DFT results

HSE06 hybrid DFT run on hexagonal gallium mononitride, pair made of Zn incorporated on the Ga sublattice and Al incorporated on the Ga sublattice (Zn_Ga–Al_Ga), charge 0, spin 1/2, about C1 symmetry, nucleus: N with 3 Ga at 1.91 to 1.95 Å and 1 Zn at 1.98 Å, 3.34 Å from the atom with the most spin finished: smallest-magnitude principal value of the ¹⁴N hyperfine tensor = -0.96 MHz, nitrogen-14 hyperfine interaction tensor eigenvalue with the middle absolute value = -0.97 MHz, largest-magnitude principal value of the ¹⁴N hyperfine tensor = 7.50 MHz, core polarisation term of the ¹⁴N isotropic HFCC = -2.79 MHz
HSE06 hybrid DFT run on 2H-aluminium nitride, pair made of a vacant Al site and Y incorporated on the Al sublattice (Va_Al–Y_Al), charge -2, spin 1/2, about Cs symmetry, nucleus: N with 3 Al at 1.81 to 2.06 Å and 1 Y at 2.17 Å, 2.91 Å from the atom with the most spin finished: smallest-magnitude principal value of the ¹⁴N hyperfine tensor = 3.95 MHz, nitrogen-14 hyperfine interaction tensor eigenvalue with the middle absolute value = 4.03 MHz, largest-magnitude principal value of the ¹⁴N hyperfine tensor = 11.4 MHz, core polarisation term of the ¹⁴N isotropic HFCC = -2.27 MHz